Computed values

Calculations on scandium oxyfluoride in Fdd2 with r²SCAN yield an energy of formation of -4.1 eV per atom.

With r²SCAN, we obtain for a neutral Ag-site vacancy in AgAuS2 in P2_1/c (under silver-rich conditions) a defect formation energy of 0.8 eV.

Calculations on ScRe2SiC in Cmcm with r²SCAN yield a net moment of 0.0 μB per atom.

With r²SCAN, we obtain for Na2Hg3S4 in Pbca a volume of 24 Å³ per atom.

Calculations on Zr2ReTc in Fm-3m with r²SCAN+rVV10 yield a net moment of 0.0 μB per atom.

With VASP (PBE, initial state), we obtain for the dimerized surface with Cl–Si(O)–Si–Br units a Si 2p shift of the right atom of 0.47 eV.

Calculations on Si with 27% Ge, doped with 10^20.2 cm⁻³ Al, grown at 600 °C with 10^−1 bar of hydrogen, annealed at 300 °C with HSE (25% exact exchange in Si, 33% in Ge) defect energies in mass action yield a log10 of the holes per cm³ of 20.20 and a supersaturation of 0.530 eV.

With r²SCAN, we obtain for dinickel silicide in P-62m an energy above competing phases of -40 meV/atom and a states at Fermi level of 0.30 per eV per atom.

With GGA-PBE, we obtain for Th5Ge2S3 in I4/mmm a density of 9.16 g/cm³, an energy above competing phases of 15 meV/atom, a cohesive energy of 6.23 eV/atom and a states at Fermi level of 0.58 per eV per atom.

Calculations on sphalerite zinc telluride with HSE yield a calculated least direct gap of 2.32 eV. Experiment gives it a band gap of 2.3 eV (bulk).

With VASP (PBE), we obtain for Sn in +2.2% strained Si(001) in the presence of As (Δμ = −0.2 eV) a clearing potential of -0.833 eV, a mean surface stress of 1.75 N/m, a distance to a phase boundary of 0.61 eV and a segregation energy of -0.500 eV.

With r²SCAN+rVV10, we obtain for KPdGe (001) in P4/nmm a work function of 1.6 eV.

With GGA-PBE, we obtain for CaCu2 in Imma a net moment of 0.0 μB per atom.

Calculations on RbLuBeF6 in P2_1/m with r²SCAN yield a net moment of 0.0 μB per atom.

Calculations on SrLaNi2N2 in P-4m2 with r²SCAN yield a density of 6.20 g/cm³, an energy above competing phases of 5 meV/atom, a cohesive energy of 4.92 eV/atom and a states at Fermi level of 0.22 per eV per atom.

With r²SCAN, we obtain for CaHfZrPd2 in I4mm a net moment of 0.0 μB per atom.

With r²SCAN, we obtain for MgPd2In2Sn in R3m a net moment of 0.0 μB per atom.

With GGA-PBE, we obtain for the (100) surface of Sr3Pb in Pm-3m a work function of 2.4 eV.

Calculations on Tl2Ti2O7 in Fd-3m with HSE yield a calculated least direct gap of 0.95 eV.

With HSE06, with the vacuum from r²SCAN+rVV10, we obtain for Ga2I3 (110) in P2_1/c an ionisation energy by HSE06 of 6.13 eV and an electron affinity by HSE06 at the most stable face of 3.10 eV.

With a learned potential (on structures that it relaxed and DFT didn't), we obtain for LiMg2Ga in Fm-3m (ion: H, by: interstitial, directions: 3) a migration barrier for interstitial H in all three directions, by a learned potential of 0.36 eV.

Calculations on the (111) surface of PtIn3 in Cmce with GGA-PBE yield a surface energy of 0.5 J/m².

Calculations on N-doped Cu2O (10^15 cm⁻³) grown at 950 °C with an anion share of 1 with our DFT code (r²SCAN) yield a log10 of the holes per cm³ of 20.35, a log10 of the compensating charge per cm³ of 16.54 and a supersaturation of -0.463 eV.

Calculations on CsAg in R-3m with r²SCAN+rVV10 yield a density of 3.98 g/cm³, a cohesive energy of 1.90 eV/atom and a states at Fermi level of 0.247 per eV per atom.